Simulation summary

Crystal & Symmetry & Theory & Theoretical electronic band gap [eV] \\
\hline
YTi$_{2}$Si$_{2}$ & I4/mmm & r2SCAN & 0.00 \\